bare GaAs (001) slab with a c(4×4)β surface reconstruction, reaction AsH2C(CH3)3(g) → AsHC(CH3)3* + H* (dissociative adsorption) at the two atoms of one dimer (bare As and bare As), central dimer of the block, 1.28 nm² surface cell by r²SCAN+rVV10 (remark: other bonds change too) → d(As-As) of the new bond, product 2.47 Å, d_H-As (new bond, final state) 1.56 Å